{"formula": "rhombohedral SnIn2CaO6", "sg": "R3", "case": "at 3 GPa", "xc": "HISS", "calculated smallest direct gap [eV]": 4.687}
{"formula": "AgCuCdSnSeS3", "sg": "P1", "case": "+3% biaxial strain in the (010) plane", "xc": "MVS", "calculated smallest direct gap [eV]": 0.675}